Computed values

r2SCAN meta-GGA predicts that CaAg2In (Fm-3m, #225) has a root-mean-square Fermi velocity of 9.21 10⁵ m/s, a plasma frequency along a of 6.42 eV, a plasma frequency along b of 6.42 eV and a plasma frequency along c of 6.42 eV.
r2SCAN meta-GGA predicts that YZr3N4 (Pm-3m, #221) has a root-mean-square Fermi velocity of 9.61 10⁵ m/s, a plasma frequency along a of 7.27 eV, a plasma frequency along b of 7.27 eV and a plasma frequency along c of 7.27 eV.
r2SCAN meta-GGA gives Mo5Ge3 (I4/mcm, #140) a root-mean-square Fermi velocity of 3.21 10⁵ m/s, a plasma frequency along a of 2.98 eV, a plasma frequency along b of 2.98 eV and a plasma frequency along c of 3.34 eV.
r2SCAN meta-GGA gives Ba3CaGa3 (P63/mmc) a root-mean-square Fermi velocity of 2.68 10⁵ m/s, a plasma frequency along a of 1.89 eV, a plasma frequency along b of 1.89 eV and a plasma frequency along c of 1.66 eV.